Within DFT (PBEsol), a (10-11)-oriented ZrTa2Ir2Ga2 surface in R-3m (film 11.1 angstroms in thickness) is found to have a work function of 4.67 eV. a (1 0 0)-oriented Nb8Au surface in I4/mmm (film 14.5 angstroms in thickness) was studied in r2SCAN+SOC, where its theoretical E_gap equals 0.00 eV.